First-principles data

formula; symmetry; system; theory; lattice constant a [Å]; lattice constant c [Å]; ρ [g/cm^3]; average nearest-neighbor distance [Å]; minimum distance from Ti to its nearest neighbors [Å]; d_max from Ti to its first coordination shell [Å]
Ti5MoCo4; P4/mmm; +1.5% biaxial strain in the (001) plane; r²SCAN; 3.077; 14.52; 6.899; 2.595; 2.551; 3.086